Calculated properties

Within DFT-r2SCAN, VNb2Si2 [P4/mbm] is found to have a mean Bader charge (Nb) of 0.81 e, a mean Bader charge (V) of 0.75 e and a mean Bader charge (Si) of -1.18 e. Within DFT-r2SCAN, Ti6CoP2 [P-62m] is found to have a mean Bader charge (Ti) of 1.07 e, a mean Bader charge (Co) of -2.34 e and a mean Bader charge (P) of -2.04 e. Hg3VSe2F6 [C2/m] was studied in r2SCAN+U+rVV10, where its mean Bader charge (Hg) equals 0.69 e, its mean Bader charge (V) equals 2.44 e, its mean Bader charge (Se) equals -0.14 e and its mean Bader charge (F) equals -0.70 e. C21H36O8 [P1] was studied in r2SCAN+rVV10, where its mean Bader charge (C) equals 0.32 e, its mean Bader charge (H) equals 0.08 e and its mean Bader charge (O) equals -1.21 e.